Calculated properties

DFT-r2SCAN predicts that MnCu4Sn (F-43m) has a ΔHf of -0.04 eV atom⁻¹. r²SCAN+D4 predicts that TaSe (R-3m) has a ΔHf of -0.69 eV atom⁻¹. r²SCANh predicts that K16PdTi15S40 (P1) has a ΔHf of -1.51 eV atom⁻¹. DFT-r2SCAN predicts that Sc3AlO6 (R-3) has a ΔHf of -3.73 eV atom⁻¹. DFT-r2SCAN predicts that LiAgCl2 (R-3m) has a ΔHf of -1.33 eV atom⁻¹. r²SCAN+D4 gives AlH3SiCO3 (R-3) a ΔHf of -1.80 eV atom⁻¹. DFT-PBEsol gives Ti14C13Bi (R3m) a ΔHf of -0.85 eV atom⁻¹. r²SCAN+rVV10 gives CuIn31P31I (R3m) (spin polarisation off) a ΔHf of -0.32 eV atom⁻¹. DFT-r2SCAN gives SrSi4O9 (P21) a ΔHf of -3.08 eV atom⁻¹. DFT-PBEsol predicts that W3MoN6 (P6_3/mcm) has a ΔHf of -0.56 eV atom⁻¹. HSE06+D3 predicts that BiTi6S13Br (R3) has a ΔHf of -1.23 eV atom⁻¹. r²SCAN+rVV10 gives In8SbP7 (F-43m) a ΔHf of -0.30 eV atom⁻¹. DFT-r2SCAN predicts that MgCd2ZnTe4 (I-4) has a ΔHf of -0.68 eV atom⁻¹. DFT-r2SCAN predicts that Sc7Ge4 (C2/m) has a ΔHf of -0.78 eV atom⁻¹. DFT-r2SCAN gives Ni8In7SnO24 (R3) a ΔHf of -1.42 eV atom⁻¹. DFT-HSE06 gives β-gallium(III) selenide a ΔHf of -0.70 eV atom⁻¹. Experiment gives Ga2Se3 (cubic, F-43m) a formation enthalpy of -408.8 kJ/mol, or -0.8474 eV/atom (298 K).